First-principles data

1. CdCl4Mg, atomically thin sheet: PBE+D3(BJ) electron affinity 3.99 eV
2. GeMg2N4Si in Pc, #7, [100], [010] shear strain component = +4.5%: DFT (LDA) calculated smallest direct gap 3.764 eV
3. GdPtSi2 in Immm: PBE+U formation energy -0.96 eV/atom
4. rutile (titanium dioxide), +3.6% (001) biaxial strain: SevenNet-0 (machine-learned potential) energy relative to the unstrained cell 24.27 meV/atom, mean in-plane stress, positive in tension 9.374 GPa